{"compound": "(110)-oriented orthorhombic AuGa surface", "space_group": "Pnma", "method": "DFT-LDA", "E_vac − EF [eV]": 4.68}
{"compound": "tetragonal ScCo2B2", "space_group": "I4/mmm", "method": "r2SCAN meta-GGA", "magnetization M [μB/atom]": 0.00}